{"compound": "Ni5RhTe12", "space_group": "C2/m", "method": "r2SCAN+rVV10", "occupation n_5p per Te atom": 4.2, "occupied Te 5p band center relative to the Fermi level [eV]": -3.51}
{"compound": "Sr3SnBr8", "space_group": "C222, orthorhombic", "method": "r2SCAN+rVV10", "electron DOS effective mass [mₑ]": 3.3, "CB effective density of states at 300 K [cm^-3]": 1.5e+20, "spacing of the two lowest CBs [eV]": 0.24, "valence-band hole effective mass [mₑ]": 2.2, "density-of-states mass md* for holes [mₑ]": 4.1, "effective density of states at the valence band edge at 300 K [cm^-3]": 2.1e+20}
{"compound": "Ba2VF8", "space_group": "C2/m, monoclinic", "method": "r2SCAN+U shifted to the HSE06 gap", "static refractive index n(0)": 1.57, "ε_inf": 2.48, "index of refraction at 589 nm": 1.59, "static electronic birefringence": 0.027, "Δn at 589 nm": 0.029, "Abbe value": 56}
{"compound": "Li2SrNpBr8", "space_group": "P-1", "method": "r2SCAN+rVV10", "electron DOS effective mass [mₑ]": 9.7, "CB effective density of states at 300 K [cm^-3]": 7.5e+20, "energy offset of the next same-spin conduction band [eV]": 0.01, "energy distance to the bottom of the conduction band of opposite spin [eV]": 0.62, "valence-band hole effective mass [mₑ]": 11, "density-of-states mass md* for holes [mₑ]": 5.8}
{"compound": "RaCe2MnS5", "space_group": "I4/mcm, tetragonal", "method": "r2SCAN shifted to the HSE06 gap", "no(589 nm)": 2.56, "index of refraction for c-polarized light (589 nm)": 2.49}
{"compound": "C9H6N2O3", "space_group": "P21/c, monoclinic", "method": "r2SCAN+rVV10", "V/N [Å³ per atom]": 10}
{"compound": "C14H16Cl2N4O4", "space_group": "C2/c", "method": "r2SCAN+rVV10", "shortest H–N distance [Å]": 1.03, "shortest C–H distance [Å]": 1.08, "shortest C–O distance [Å]": 1.21, "shortest C–N distance [Å]": 1.33, "shortest H–Cl distance [Å]": 1.98}
{"compound": "Ba3MgW2O9", "space_group": "C2, monoclinic", "method": "r2SCAN+U", "me*[010] [mₑ]": 0.59, "me* at 19° from [101] [mₑ]": 3.1}
{"compound": "Ta2PtSe2S4", "space_group": "C2/m, monoclinic", "method": "r2SCAN+rVV10", "unscreened intraband plasma energy [eV]": 2.30, "unscreened plasma energy (minimum over polarisation directions) [eV]": 0.24, "ħω of the lowest plasmon [eV]": 21.58, "solar absorptivity of the opaque material [%]": 66, "daylight transmission at 10 nm thickness [%]": 50, "width of the hyperbolic region [eV]": 0.46}
{"compound": "CoIr2Ga3", "space_group": "P4/mmm, tetragonal", "system": "193Ir Mössbauer spectrum", "method": "r2SCAN", "isomer shift (IS) at the Ir site relative to Ir metal [mm/s]": -1.07}
{"compound": "Rh2HfIn", "space_group": "Fm-3m", "method": "r2SCAN", "unscreened intraband plasma energy [eV]": 4.71, "ħω of the lowest plasmon [eV]": 14.10, "solar absorptivity of the opaque material [%]": 51, "daylight transmission at 10 nm thickness [%]": 36, "average imaginary part of the interband relative permittivity (800–2500 nm)": 14}
{"compound": "Sr5Au2Si2", "space_group": "Cmce, orthorhombic", "method": "r2SCAN", "V/N [Å³ per atom]": 31}
{"compound": "YbThSi2O7", "space_group": "C2, monoclinic", "method": "r2SCAN", "electron effective mass at 13° from the c axis [mₑ]": 0.67, "electron mass in a direction 13° away from the perpendicular to the b–c plane [mₑ]": 0.85, "me*[010] [mₑ]": 0.87}
{"compound": "K2LiPuCl5", "space_group": "Cmc21", "method": "r2SCAN+U", "occupation n_3p per Cl atom": 5.6, "VBM-referenced center of mass of the occupied Cl 3p partial DOS [eV]": -5.65}
{"compound": "Fe2Ni3Al", "space_group": "Cmmm", "method": "r2SCAN", "DOS at the Fermi level [per eV per atom]": 0.51}
{"compound": "Ti5CoSb2", "space_group": "I4/mcm, tetragonal", "method": "r2SCAN", "partial DOS of Ti 3d states at EF per eV and Ti atom": 1.20, "partial DOS of Co 3d states at EF per eV and Co atom": 0.67, "partial DOS of Sb 5s states at EF per eV and Sb atom": 0.010, "partial DOS of Sb 5p states at EF per eV and Sb atom": 0.072}
{"compound": "Cs2Cu2MgBr6", "space_group": "C2/m, monoclinic", "method": "r2SCAN with spin–orbit coupling", "valence-band spin-splitting energy [meV]": 0.00, "spin-splitting coefficient αVB [eV Å]": 0.00, "spin splitting of the conduction band [meV]": 0.00, "spin-splitting strength α in the conduction band [eV Å]": 0.00}
{"compound": "Au4Ga2Sn", "space_group": "R-3m", "method": "r2SCAN", "shortest Au–Ga distance [Å]": 2.55, "shortest Au–Sn distance [Å]": 2.85}
{"compound": "Y5RhPd2", "space_group": "Pbam, orthorhombic", "method": "r2SCAN", "CIELAB lightness": 76, "a* (CIELAB colour)": 3, "yellowness (b*)": 16, "C*ab": 16}
{"compound": "La2Pd3Ga4Al", "space_group": "P-4m2, tetragonal", "method": "r2SCAN", "Bader partial charge averaged over La sites [e]": 1.58, "Bader partial charge averaged over Pd sites [e]": -1.06, "Bader partial charge averaged over Ga sites [e]": -0.25, "Bader partial charge averaged over Al sites [e]": 1.04}
{"compound": "MnAu6Ge", "space_group": "I4/mmm, tetragonal", "method": "r2SCAN", "magnetic moment on the manganese atom [μ_B]": 4.28}
{"compound": "Mg6PdGa2", "space_group": "P-62m, hexagonal", "method": "r2SCAN", "bulk modulus B [GPa]": 55}
{"compound": "CaAgAl", "space_group": "Pnma, orthorhombic", "method": "r2SCAN", "second-order elastic constant C11 [GPa]": 90.1, "second-order elastic constant C12 [GPa]": 27.0, "second-order elastic constant C13 [GPa]": 48.9, "second-order elastic constant C22 [GPa]": 102, "second-order elastic constant C23 [GPa]": 50.7, "second-order elastic constant C33 [GPa]": 78.1}
{"compound": "Y3Zn9In2", "space_group": "Immm, orthorhombic", "method": "r2SCAN", "closest Zn–Zn contact distance [Å]": 2.47, "shortest Zn–In distance [Å]": 2.66, "shortest Y–Zn distance [Å]": 3.02}